First-principles data

| crystal | space group | functional | electronic density of states near the Fermi level (within about 0.2 eV) [states/eV per atom] |
|---|---|---|---|
| Nb2Se5 | I4/mmm | r²SCAN | 0.497 |